Calculations on Mo6C5 [C2/m] with SG4 yield an average DOS within approximately ±0.4 eV of the Fermi level of 0.580 states/eV per atom.
With DFT-LDA, we obtain for Ga$_{5}$Fe [I4/mcm, #140] an average DOS within approximately ±0.4 eV of the Fermi level of 0.639 states/eV per atom, a spin polarization near the Fermi level of -21.49 % and a maximum spin magnetic moment on a single atom of 0.646 μ_B.
Calculations on Ga$_{2}$Ru$_{8}$TaZr$_{5}$ [P2/m, #10] ((100)-plane biaxial strain: +2.4%, cell clamped out of plane) with r²SCAN yield an average DOS within approximately ±0.4 eV of the Fermi level of 0.312 states/eV per atom, a strain energy E$_{s}$ of 25.76 meV atom⁻¹ and a mean in-plane normal stress in the tension-positive convention of 10.01 GPa.
With MVS, we obtain for In$_{2}$NiO$_{4}$ spinel (NM calculation) an average DOS within approximately ±0.4 eV of the Fermi level of 1.185 states/eV per atom.
Calculations on ZrTi$_{5}$CrN$_{7}$ [R3m, #160] with AM05 yield an average DOS within approximately ±0.4 eV of the Fermi level of 0.413 states/eV per atom, a spin polarization near the Fermi level of 3.20 % and a maximum spin magnetic moment on a single atom of 2.092 μ_B.
Calculations on Al$_{8}$Ta$_{2}$W [C2/m, #12] with OFR2 yield an average DOS within approximately ±0.4 eV of the Fermi level of 0.387 states/eV per atom.
Calculations on Cu$_{3}$SnO$_{4}$ [Pc, #7] with r²SCAN yield an average DOS within approximately ±0.4 eV of the Fermi level of 0.361 states/eV per atom, a spin polarization near the Fermi level of -66.32 % and a maximum spin magnetic moment on a single atom of 0.378 μ_B.
With GGA-PBEsol, we obtain for Ni$_{5}$CoFe$_{4}$Mn$_{2}$ [Pmm2, #25] an average DOS within approximately ±0.4 eV of the Fermi level of 1.150 states/eV per atom, a spin polarization near the Fermi level of 10.94 % and a maximum spin magnetic moment on a single atom of 2.533 μ_B.
With GGA-PBEsol, we obtain for Mo$_{6}$Ti$_{3}$Hf$_{5}$ [Pm, #6] an average DOS within approximately ±0.4 eV of the Fermi level of 1.323 states/eV per atom.
With LAK, we obtain for Mo$_{3}$HfS$_{6}$Te$_{2}$ [P3m1, #156] an average DOS within approximately ±0.4 eV of the Fermi level of 0.178 states/eV per atom.
Calculations on Cu$_{4}$Ni$_{5}$Ge$_{2}$Sb [P3m1, #156] with r²SCAN yield an average DOS within approximately ±0.4 eV of the Fermi level of 0.469 states/eV per atom.
With GGA-PBEsol, we obtain for GaTaZrC [P-3m1, #164] (P-3m1-ordered, unlike-pair fraction 0%) an average DOS within approximately ±0.4 eV of the Fermi level of 0.346 states/eV per atom.
Calculations on Te$_{3}$As$_{4}$ [R-3m, #166] (+3% strain applied along the [0001] axis) with BEEF-vdW (remark: doubtful: the k-mesh, or the interpolation on it, may be too coarse) yield an average DOS within approximately ±0.4 eV of the Fermi level of 0.199 states/eV per atom.
Calculations on SnCuAuTe$_{3}$ [P2$_{1}$/m, #11] with HSE yield an average DOS within approximately ±0.4 eV of the Fermi level of 0.359 states/eV per atom.
Calculations on HgInGa4Te8 [P-42m] with GGA-PBEsol yield an average DOS within approximately ±0.4 eV of the Fermi level of 0.353 states/eV per atom.
With rVV10, we obtain for Hf2NbSnS8 [P2/m] (-2% uniaxial strain along [001]) an average DOS within approximately ±0.4 eV of the Fermi level of 0.283 states/eV per atom, a strain energy E$_{s}$ of 3.134 meV atom⁻¹ and a uniaxial normal stress (compression negative) of -2.189 GPa.
Calculations on Sn$_{2}$Co$_{4}$MnTi [P4/nmm, #129] with GGA-PBEsol yield an average DOS within approximately ±0.4 eV of the Fermi level of 0.490 states/eV per atom, a spin polarization near the Fermi level of 28.50 % and a maximum spin magnetic moment on a single atom of 3.277 μ_B.
Calculations on TiSnSe$_{4}$ [P-42c, #112] (P = 1.5 GPa) with OFR2 yield an average DOS within approximately ±0.4 eV of the Fermi level of 0.213 states/eV per atom.
With r²SCAN, we obtain for Ni$_{2}$Ru$_{5}$Si$_{4}$ [P3m1, #156] an average DOS within approximately ±0.4 eV of the Fermi level of 0.632 states/eV per atom.
With r²SCAN, we obtain for Cu9Se8 [Fm-3m] an average DOS within approximately ±0.4 eV of the Fermi level of 0.761 states/eV per atom.
Calculations on Al$_{2}$Mn$_{6}$ScGe$_{4}$ [P-6m2, #187] (NM calculation) with GGA-PBEsol yield an average DOS within approximately ±0.4 eV of the Fermi level of 1.259 states/eV per atom and an energy difference ΔE with respect to the ferromagnetically initialised state of 98.84 meV per Mn atom.
Calculations on AgMnSc$_{2}$C [P4/mmm, #123] (+0.75% shear deformation between [001] and [110]) with r²SCAN yield an average DOS within approximately ±0.4 eV of the Fermi level of 0.478 states/eV per atom, a maximum spin magnetic moment on a single atom of 3.367 μ_B, a strain energy E$_{s}$ of 0.182 meV atom⁻¹ and a stress in shear of 0.469 GPa.
With DFT-LDA, we obtain for orthorhombic Al$_{6}$Mn (-2.25% strain applied along the [001] axis) an average DOS within approximately ±0.4 eV of the Fermi level of 0.344 states/eV per atom.
Calculations on Al$_{7}$N$_{5}$As$_{2}$ [R3m, #160] with r²SCAN yield an average DOS within approximately ±0.4 eV of the Fermi level of 0.170 states/eV per atom.
Calculations on PbSnPd$_{4}$YMg [C2/m, #12] (P = 5 GPa) with DFT-LDA yield an average DOS within approximately ±0.4 eV of the Fermi level of 0.413 states/eV per atom.
With optB88-vdW, we obtain for PbGe$_{14}$Si [P3m1, #156] (P = 1 GPa) an average DOS within approximately ±0.4 eV of the Fermi level of 0.117 states/eV per atom.
With GGA-PBEsol, we obtain for AlAgTe$_{2}$ [Cm, #8] (remark: doubtful: it relaxed to a cell whose proportions differ from the given one's by over 8%) an average DOS within approximately ±0.4 eV of the Fermi level of 0.185 states/eV per atom and an E − E(I-42d ordering) of 106.6 meV atom⁻¹.
Calculations on Au$_{5}$Co$_{2}$Si [Pbam, #55] with HSE yield an average DOS within approximately ±0.4 eV of the Fermi level of 0.307 states/eV per atom, a spin polarization near the Fermi level of -24.56 % and a maximum spin magnetic moment on a single atom of 1.863 μ_B.
With r²SCAN, we obtain for CuZnMg$_{5}$Ca [C2/c, #15] an average DOS within approximately ±0.4 eV of the Fermi level of 0.438 states/eV per atom and an E − E(Imm2 ordering) of 1.684 meV atom⁻¹.
With GGA-PBEsol, we obtain for AlNi$_{6}$Mg$_{5}$ [Immm, #71] (lattice fixed to that of Mg$_{5}$Pt$_{6}$Al) an average DOS within approximately ±0.4 eV of the Fermi level of 0.495 states/eV per atom, a Voigt–Reuss–Hill shear modulus of 37.48 GPa, a modulus of elasticity (Hill average) of 91.58 GPa, a Hill-averaged Poisson ratio of 0.222, a longitudinal acoustic velocity (polycrystalline average) of 4.780 km s⁻¹ and a transverse sound velocity v$_{t}$ of the polycrystalline aggregate of 2.858 km s⁻¹.
Calculations on CdZn$_{4}$Lu$_{6}$Si [Cmmm, #65] with HSE yield an average DOS within approximately ±0.4 eV of the Fermi level of 0.457 states/eV per atom.
With MS2, we obtain for Pd$_{5}$Ni$_{5}$Ta$_{2}$ [Pmmm, #47] an average DOS within approximately ±0.4 eV of the Fermi level of 0.817 states/eV per atom.